Task: estimate the r2SCAN result for TiMoCN in I-4m2.
Answer: theoretical band gap E_g 0.00 eV

Task: estimate the HSE06 result for ordered Sn0.25Ge0.75 in R-3m (uniaxially strained by +3% along [11-20], zero transverse strain).
Answer: mean density of states in a window of roughly ±0.2 eV centred on E_F 0.030 states/eV per atom, strain energy 8.325 meV atom⁻¹ and uniaxial stress (tension positive) 3.357 GPa

Task: estimate the LDA result for Zn2NH in R-3m.
Answer: average volume per atom 9.5 Å³/atom

Q: What does r2SCAN give for Mo3TiC2Ge2 in P3m1 (lattice parameters set to Nb3TiC2Ge2 values)?
A: The mean distance to the closest neighbouring atom is 2.301 Å and the mean distance between the molybdenum site and the 3 closest atoms is 2.156 Å.